1. K2NaTa3O9 [P-3m1]: TASK calculated energy band gap 3.24 eV
2. RuAgF6 [R-3]: DFT-PBEsol (remark: doubtful) hole effective mass m_h* harmonically averaged over directions 3.416 m_0
3. Bi2Si3O9 [P63/m], +1.2% uniaxial strain along [1-100]: DFT-PBEsol average electron effective mass 0.85 m_0
4. Ru4 Ti5 W1 [P4/mmm], on the lattice of V5WRu4: DFT-r2SCAN mean nearest-neighbour (NN) spacing 2.592 Å, Ti-site bond length averaged over the 8 nearest neighbours 2.601 Å